orthorhombic MgCoCuO4 (space group Imma), neutral O vacancy defect (v_O) (4-fold site), 28-atom cell / r2SCAN+rVV10 / net spin magnetization integrated over the cell 8 μ_B / max. atomic spin moment ms 1.511 μ_B